DFT results

Compound  Case  Functional  Remark  Initial-state ΔBE(O 1s) vs. the O mean in the defect-free film [eV]
amorphous InGaZnO4  O atom (neighbours Zn at 2.09 Å (which has 5 O), Ga at 2.11 Å (5 O), In at 2.14 Å (5 O), In at 2.18 Å (5 O)), defect-free, quenched sample 2  r²SCAN  not checked against measurements; a learned potential made the glass  -0.28